At the transition-state theory on ωB97M-V//r2SCAN+rVV10 level, the reaction O-H* + Ru(tmm)(CO)3 → O-Ru(CO)3(tmm·H)* (Ru(tmm)(CO)3 = tricarbonyl(trimethylenemethane)ruthenium) at a full inhibitor layer of HCOOH (bound by HCOOH + OH* → CHO2* + H2O; 1.4 per nm²), less one molecule per cell, on methylated a-SiO₂ (SiOCH model) with 2.8 Si-CH₃ and 1.4 OH per nm² (surface cell area 1.45 nm², p = 10 Pa) (remark: not checked against measurements; one patch of a glass that a learned potential made; the product can fall back, so it assumes a further step that takes 1 s; the slab may have a lower form; with estimated vibrations) shows a log10 of the net rate per site in s⁻¹ at 150 °C, ignoring competing reactions of -27.3, a log10 of the net rate per site in s⁻¹ at 250 °C, ignoring competing reactions of -24.1 and a log10 of the net rate per site in s⁻¹ at 350 °C, ignoring competing reactions of -22.4.
According to transition-state theory on rev-vdW-DF2//r2SCAN+rVV10, the reaction MoO2Cl2 → MoO2Cl2* (between the inhibitors) at a full inhibitor layer of butanethiol (bound by BuSH → C4H9S* + ½ H2; 5.7 per nm²), less one molecule per cell, on clean (0001) facet of Ru (surface cell area 1.57 nm², p = 10 Pa) (remark: not checked against measurements; from a constrained structure, not a true saddle; the adsorbed precursor is ionized, so this holds only at about one per cell; the top may be a constrained point on the way into the layer; with estimated vibrations) has a log10 of the net rate per site in s⁻¹ at 250 °C, ignoring competing reactions of 1.3, a log10 of the net rate per site in s⁻¹ at 400 °C, ignoring competing reactions of 0.9 and a log10 of the net rate per site in s⁻¹ at 550 °C, ignoring competing reactions of 0.6.
At the transition-state theory on rev-vdW-DF2//r2SCAN+rVV10 level, the reaction thiophene → C4H3S* + H* (by C-H scission, with the H going to the surface's N) on clean (100) surface of TiN (surface cell area 1.16 nm², p = 10 Pa) (remark: this method missed its lab check on sticking probabilities; its electronic state is in doubt; the product can fall back, so it assumes a further step that takes 1 s; with estimated vibrations) shows a log10 of the net rate per site in s⁻¹ at 150 °C, ignoring competing reactions of -16.9, a log10 of the net rate per site in s⁻¹ at 250 °C, ignoring competing reactions of -16.2, a log10 of the net rate per site in s⁻¹ at 350 °C, ignoring competing reactions of -15.7 and a log10 of the net rate per site in s⁻¹ at 450 °C, ignoring competing reactions of -15.3.
At the transition-state theory on rev-vdW-DF2//r2SCAN+rVV10 level, the reaction HfI4 → HfI3* + I* at a full inhibitor layer of ethanol (bound by EtOH → C2H5O* + ½ H2; 4.7 per nm²) on clean (111) facet of Cu (surface cell area 1.48 nm², p = 10 Pa) (remark: not checked against measurements; a product has no bond to the surface, and might desorb; from a constrained structure, not a true saddle; includes a rearrangement of the surface; the inhibitors move aside, over an unknown barrier; with estimated vibrations) shows a log10 of the net rate per site in s⁻¹ at 150 °C, ignoring competing reactions of 4.0, a log10 of the net rate per site in s⁻¹ at 250 °C, ignoring competing reactions of 3.9 and a log10 of the net rate per site in s⁻¹ at 350 °C, ignoring competing reactions of 3.8.
According to transition-state theory on optB88-vdW//r2SCAN+rVV10, the reaction Hf(NEtMe)4 → C12H31HfN4* + H* (by C-H scission; Hf(NEtMe)4 = tetrakis(ethylmethylamido)hafnium) on clean (110) facet of W (surface cell area 1.13 nm², p = 10 Pa) (remark: r2SCAN+rVV10 missed its lab check on sticking probabilities; crowded by its periodic images) has a log10 of the net rate per site in s⁻¹ at 150 °C, ignoring competing reactions of 4.1, a log10 of the net rate per site in s⁻¹ at 250 °C, ignoring competing reactions of 4.1, a log10 of the net rate per site in s⁻¹ at 350 °C, ignoring competing reactions of 4.0 and a log10 of the net rate per site in s⁻¹ at 450 °C, ignoring competing reactions of 4.0.
According to transition-state theory on r2SCAN+rVV10, the reaction N-H* + HfCp(NMe2)3 → N-Hf(C5H5)(NMe2)2* + HNMe2 (HfCp(NMe2)3 = (cyclopentadienyl)tris(dimethylamido)hafnium) at a full inhibitor layer of trichloro(propyl)silane (bound by Si(nPr)Cl3 + H* → SiC3H7Cl2* + HCl; 2.6 per nm²) on a-Si₃N₄ slab terminated by NH₂ (4.3 nm⁻²) and NH (4.3 nm⁻²) (surface cell area 1.16 nm², p = 10 Pa) (remark: not checked against measurements; from a constrained structure, not a true saddle; its edge-sharing tetrahedra may be unusually reactive; one patch of a glass that a learned potential made; the final products' energy is unknown; the slab has a lower form; with estimated vibrations) has a log10 of the net rate per site in s⁻¹ at 150 °C, ignoring competing reactions of -35.7, a log10 of the net rate per site in s⁻¹ at 250 °C, ignoring competing reactions of -29.7 and a log10 of the net rate per site in s⁻¹ at 350 °C, ignoring competing reactions of -25.6.
According to transition-state theory on HSE06-D3(BJ)//r2SCAN+rVV10, the reaction Ru(tmm)(CO)3 → Ru(tmm)(CO)2* + CO (Ru(tmm)(CO)3 = tricarbonyl(trimethylenemethane)ruthenium) at a full inhibitor layer of acetic acid (bound by AcOH + OH* → C2H3O2* + H2O; 5.4 per nm²) on a-Al₂O₃ slab with 7.2 surface OH per nm² (surface cell area 1.11 nm², p = 10 Pa) (remark: not checked against measurements; a higher saddle may lie on the way; a surface atom is drawn up, over an unknown barrier; an unconfirmed saddle; one patch of a glass that a learned potential made; the reference layer relaxed to a lower form; the slab has a lower form; with estimated vibrations) has a log10 of the net rate per site in s⁻¹ at 150 °C, ignoring competing reactions of -33.5, a log10 of the net rate per site in s⁻¹ at 250 °C, ignoring competing reactions of -27.1 and a log10 of the net rate per site in s⁻¹ at 350 °C, ignoring competing reactions of -22.8.
According to transition-state theory on rev-vdW-DF2//r2SCAN+rVV10, the reaction O-H* + HfCp(NMe2)3 → O-Hf(C5H5)(NMe2)2* + HNMe2 (HfCp(NMe2)3 = (cyclopentadienyl)tris(dimethylamido)hafnium) at a full inhibitor layer of (dimethylamino)trimethylsilane (bound by SiMe3(NMe2) + H* → SiC3H9* + C2H7N; 2.5 per nm²), less one molecule per cell, on amorphous HfO2 with 6.7 OH per nm² (1.19 nm² cell, gas at 10 Pa) (remark: not checked against measurements; one patch of a glass that a learned potential made; with estimated vibrations) has a log10 of the net rate per site in s⁻¹ at 150 °C, ignoring competing reactions of -6.6, a log10 of the net rate per site in s⁻¹ at 250 °C, ignoring competing reactions of -6.8 and a log10 of the net rate per site in s⁻¹ at 350 °C, ignoring competing reactions of -6.9.